Q: What does PBEsol ΔSCF on r²SCAN+rVV10 geometries give for a surface Al atom (bonded to 4 O, and to O of the adsorbate; 3.2 Å below the adsorbate-free surface's top heavy atom; one of 2 alike) beside reacted MeCHO (bonded to the surface, from which H2O came loose) on amorphous Al$_2$O$_3$ bearing 7.2 OH groups per square nanometer (adsorbed at an areal density of 0.90/nm²) (remark: one small patch, and a learned potential made the glass; the surface is metastable, as it has a lower form; its calibration, in a metal, may not carry over; other products may be lower)?
A: The Al 2p3/2 binding energy (referenced to the vacuum level of the adsorbate-free surface, calibrated to one measured line) is 79.46 eV.